Simulation summary

At the r²SCAN+rVV10 with HSE06 band edges level, an arsenic vacancy defect in indium gallium arsenide InGaAs2 (I-42d) (at the defect's most favorable μ limit) (remark: further charges may be stable) shows a ΔHf (EF = E_VBM + Eg/2) of 1.90 eV. According to RPA+ on HSE06's orbitals, indium interstitial migration in monoclinic zirconia (singly positive) (remark: this method missed its lab check) has a migration energy within the (1 0 0) plane of 2.15 eV. According to r²SCAN+rVV10, a neutral copper vacancy defect in stannite-type CdCu2SiTe4 (Cu-rich regime) has a formation energy of 0.08 eV. At the r²SCAN+rVV10 level, a neutral magnesium vacancy defect in CdMgGe2As4 (I-4) (Mg-rich regime) shows a formation energy of 3.10 eV. According to r²SCAN+U, the (201) surface of SrCr2O4 (Pmmn) (ending in Sr (out of SrO8) over 8 O (out of SrO8) and Sr2Cr8) has an atom-projected moment m of the Cr atoms closest to the surface of 2.32 Bohr magnetons. According to r²SCAN with HSE06 band edges, titanium at the niobium position in copper niobium oxide CuNbO3 (C2/m) (Wyckoff site 4h, x = 0, y = 0.2, z = 0.5) (remark: further charges may be stable) has an unpaired electron count at charge 0 of 1 and an unpaired electron count at charge -1 of 0.00. At the DD-RSH-CAM level, a hydrogen interstitial defect in zirconium germanate (ZrGeO4) (I41/a) shows a (+/-) charge transition level above the VBM of 5.29 eV and a (+/-) charge transition level below the CBM of 1.68 eV. At the r2SCAN meta-GGA level, NiCr3S6O24 (R3) shows a magnetic polarization J of 0.17 T and a spin polarization ratio at the Fermi level of 100 %.